DFT results

Calculations on the reaction Ti(CH3)Cl3* → TiCl3* + CH3* on Si-terminated C54-TiSi2(111) precovered with 17.6 Ti per nm² (1.36 nm² cell) with RPBE//rev-vdW-DF2 (remark: the clean surface's value is doubtful) yield an energy of the transition state less that on the clean surface, both relative to the gas of -3.46 eV. Calculations on one W adatom on strained Cu(110) (ε_xx = ε_yy = +1.5%) with r²SCAN+rVV10 (remark: the adatom is metastable, as it's lower once it enters or rearranges the surface; functionals disagree on its spin) yield an energy change on exchange with a surface atom of -0.910 eV. Calculations on a C atom (in C6H14O3V; bonded to H, O and 2 C; one of 2 alike) of the adsorbed product of the step O-H* + VO(OiPr)3 → O-VO(OiPr)2* + iPrOH on OH-terminated m-HfO2(-111) (terminal OH: 2.3 nm⁻², bridging OH: 2.3 nm⁻²) (adsorbate coverage of 0.76 per nm²) with PBEsol ΔSCF on r²SCAN+rVV10 geometries (remark: its lab check passed, but had no case like this; the product may have lower forms) yield a core-level C 1s binding energy (from the vacuum level of the adsorbate-free surface, calibrated to one measured line) of 291.19 eV. Calculations on a pair made of a Mn dopant on a Ga site and an O dopant on a N site in GaN (ground-state structure at each charge state q) with DD-r²SCAN (remark: the pair may not be bound; not checked against measurements) yield a relaxation volume (charge +2, Fermi level at the valence band top) of 1.6 Å³, a relaxation volume (charge +2, Fermi level at the conduction band bottom) of 13.7 Å³, a slope of the formation energy with tensile biaxial strain in the (001) plane (charge +2, Fermi level at the valence band top) of -129 meV/%, a slope of the formation energy with tensile strain under uniaxial stress along [100] (charge +2, Fermi level at the valence band top, minimum over orientations) of -63 meV/% and a slope of the formation energy with tensile strain under uniaxial stress along [100] (charge +2, Fermi level at the valence band top, maximum over orientations) of -5 meV/%. Calculations on vacancy-mediated Rh diffusion in NbN in P-6m2, no. 187 (replacing niobium, with a niobium-site vacancy as its partner) with r2SCAN (remark: not checked against measurements) yield a solute-vacancy binding energy (positive if they attract) of 0.92 eV. With HISS, we obtain for Ag on Si's site in alpha-quartz SiO2 in P3221 (net spin 2 μB at charge +1 and 1 μB at charge 0) (remark: the same atoms are lower as another defect; such values missed their lab check) a relaxation energy (charge +1, from the geometry of charge 0) of 1.26 eV, a Huang Rhys factor (charge +1, from the geometry of charge 0) of 49, an effective phonon energy (charge +1, along the +1/0 configuration coordinate) of 20 meV, a relaxation energy (charge 0, from the geometry of charge +1) of 1.13 eV, a Huang Rhys factor (charge 0, from the geometry of charge +1) of 32 and an effective phonon energy (charge 0, along the +1/0 configuration coordinate) of 27 meV. With r²SCAN on HSE06 geometries, we obtain for B on C's site next to Cl on C's site in 4H-SiC in P63mc (4H polytype, charge -1, spin 1/2, on the hexagonal site of C and the quasi-cubic site of C, about C1 symmetry, nucleus: Si with 4 C at 1.89 to 1.90 Å and 1 Si at 2.64 Å, 2.64 Å from the atom with the most spin) (remark: the isotropic part lacks core polarization) an isotropic ²⁹Si hyperfine coupling a of -10.6 MHz and an axial ²⁹Si hyperfine coupling b (A∥ = a + 2b) of -1.25 MHz. Calculations on the band of the N-H stretch of hydrogen-bonded NH2 bonded to Si (the lower in wavenumber of 2 such; one mode per cell) at the reacting site before the step N-Hf(NH2)(NMe2)2* + NH3 → N-Hf(NH2)2(NMe2)* + HNMe2 (earlier: Hf(NMe2)4 binds at N-H and loses NMe2 as HNMe2, then NH3 replaces the grafted group's NMe2 with NH2, releasing HNMe2) on β-Si3N4(0001) with 6.0 NH2 and 6.0 NH per nm² (1.5 nm² cell) with PBEsol (remark: not checked against measurements; rough, from few k-points) yield an infrared intensity (per cell, summed over both in-plane directions) of 320 km/mol. Calculations on one Al adatom on strained Ir(111) (ε_xx = ε_yy = +3%) with transition-state theory on RPBE with r²SCAN+rVV10's prefactor (remark: not checked against measurements) yield a rate per path of hopping in the easiest direction (25 °C) of 2e+07 s⁻¹, a rate per path of hopping in the easiest direction (100 °C) of 2.5e+08 s⁻¹, a rate per path of hopping in the easiest direction (250 °C) of 4.3e+09 s⁻¹ and a rate per path of hopping in the easiest direction (400 °C) of 2.1e+10 s⁻¹. With TASK, we obtain for a missing O atom near the SiO2-on-4H-SiC interface on the polar faces (model 3) (4H-SiC(000-1)/a-SiO2, C face, interface 2, 4.4 Å into a-SiO2, site coordinated by 2 Si) (remark: one site in one model; one charge is only metastable; the same calculation in HSE06 missed its lab check) a transition level above valence band of 4H-SiC (+2/0) of -0.92 eV and a transition level above valence band of 4H-SiC (+1/0) of -1.89 eV. With RPBE//rev-vdW-DF2, we obtain for SiH2CH3 on δ-Ni2Si(100) in the b < a < c setting, Ni-terminated, precovered with CH3 (7.6 nm⁻²) (1.05 nm² of surface per periodic cell) (remark: the same calculation in rev-vdW-DF2 missed its lab check on clean surfaces; the surface itself rearranges; the layer rearranges into a higher form than its reference, and a lower one may exist; the search may have missed a lower arrangement of the layer) a formation energy (against CH4(g), SiH4(g) and H2(g)) of 1.47 eV and a change in adsorption energy from the clean surface (positive if weaker) of 2.41 eV. Calculations on a pair made of a Ga dopant on a Ti site and an O vacancy in rutile TiO2 in P4_2/mnm, no. 136 (charge 0, spin 1/2, about C1 symmetry, nucleus: O with 3 Ti at 1.85 to 2.02 Å, 2.02 Å from the atom with the most spin) with HSE06 (remark: the defect's images may have set the spin's place) yield an isotropic ¹⁷O hyperfine coupling a of 6.53 MHz, an axial ¹⁷O hyperfine coupling b (A∥ = a + 2b) of -2.97 MHz, a quadrupole coupling eQVzz/h of ¹⁷O of 1.32 MHz, a field-gradient asymmetry η of 0.85, a net spin on the atom (in its Voronoi cell) of 0.013 electrons and a net s spin on the atom (in its PAW sphere) of -0.001 electrons. Calculations on Cl_O-doped α-Ga2O3 (R-3c) at 4.17% O-site occupancy (2.6×10^21 cm^-3) (non-SOC calculation, ordered array of neutral impurities, host at its undoped r2SCAN lattice constants) with TASK on r²SCAN geometries (remark: the same calculation in HSE06 missed its lab check) yield an optical effective mass along c (undoped host with as many electrons in rigid bands) of 0.567 m_e and an optical effective mass perpendicular to c (undoped host with as many electrons in rigid bands) of 0.526 m_e. Calculations on a near-interface Ga dangling bond with three N back-bonds at Al2SiO5/GaN(0001) (0.9 Å into the GaN from interface 1, the Ga face, (0001), of GaN against Al2SiO5, total charge 0, reaction: among the atoms of Ga• + H2, a step that breaks H-H and forms Ga-H) with HSE06 + transition-state theory with a kT/h prefactor (remark: one path at one site in one model; a more direct path may be much lower; not checked against measurements) yield a log10 of the zero-point-corrected forward rate per second (at 125 °C) of 7.4 and a log10 of the zero-point-corrected forward rate per second (at 400 °C) of 9.9. Calculations on a bilayer of H-WSTe (S-W-Te from the bottom) on H-WSTe (Te-W-S from the bottom) in AbA BaB stacking (sites lettered from the bottom, anions in capitals) with LDA (remark: not checked against measurements) yield a valence band maximum relative to the vacuum above of -3.794 eV and a conduction band minimum relative to the vacuum above of -3.397 eV. With B2GP-PLYP-D3(BJ)//ωB97X-D3(BJ), we obtain for gaseous Sn(hmds)(OH) (name: (bis(trimethylsilyl)amido)(hydroxo)tin) (remark: not checked against measurements) a vertical ionization energy of 8.56 eV, an adiabatic ionization energy of 7.85 eV, a vertical electron affinity of 0.38 eV, an adiabatic electron affinity of 0.82 eV and an anion vertical detachment energy of 1.25 eV.